First-principles data

When the barium palladium oxide BaPdO₃ (space group P6₃mc) (uniaxial strain ∥ [11-20]: +2.4%) is calculated with PET-OMat-S (machine-learned potential), the cell volume per atom is 16 Å³ per atom.

We ran HSE on the barium hafnium oxide Ba₄Hf₃O₁₀ (space group I4/mmm) (strained +2.25% in shear between [100] and [001]) and found that its softest optical mode frequency at q = 0 (negative if unstable) is 52.26 1/cm.

When the yttrium zinc carbide Y₂ZnC (space group P6₃/mmc) is calculated with HSE (remark: doubtful: it relaxed to a cell whose proportions differ from the given one's by over 8%), the calculated electronic band gap is 0.0 eV.

We ran r2SCAN-L on the sodium aluminum gallium selenide Na₂AlGaSe₄ (space group I-4) and found that its formation energy referenced to the I-42d phases of NaAlSe₂ and NaGaSe₂ is 0.331 meV/atom.

We ran GGA-PBEsol on CaYSbS (space group R3m) and found that its cell volume per atom is 26 Å³ per atom.

We ran LDA on aluminum thiophosphate (space group I-4) and found that its compression modulus is 33 GPa.

We ran GGA-PBEsol on the Ca-Pd-Cu-Al compound Ca₂PdCuAl₄ (space group Amm2) and found that its softest optical mode frequency at q = 0 (negative if unstable) is 112.2 1/cm, its dimensionless electron–phonon coupling λel-ph is 0.297 and its conduction-electron mean free path at 300 K is 10.32 nm.

We ran r²SCAN on Zr3CdC (space group Pm-3m) and found that its D_calc is 6.951 g/cc, its ⟨dNN⟩ is 2.471 Å, its lattice parameter along the a axis is 4.565 Å and its mean Cd-site bond distance (CN = 12) is 3.228 Å.

When the cesium beryllium arsenide Cs₄BeAs₂ (space group R-3m) is calculated with GGA-PBEsol, the elastic tensor component C13 is 5.81 GPa, the elastic tensor component C33 is 33.22 GPa, the elastic tensor component C44 is 4.73 GPa, the polycrystalline Poisson's ratio ν (Hill average) is 0.300, the vL (polycrystal) is 2.396 km s⁻¹ and the S-wave velocity of the polycrystalline material is 1.280 km s⁻¹.

We ran rVV10 on the titanium germanide Ti₂Ge (space group P-62m) and found that its calculated electronic band gap is 0.0 eV.

We ran SevenNet-0 (machine-learned potential) on Ba₂CrVSO₅ (space group I4mm) (remark: not the ground state; without LO-TO splitting) and found that its top zone-centre optical mode is 590 1/cm.

When the Hf-Ir compound Hf₂Ir (space group P4/mmm) is calculated with LDA+SOC (remark: doubtful: it includes the strain energy of another functional's geometry), the formation enthalpy is -0.6 eV atom⁻¹.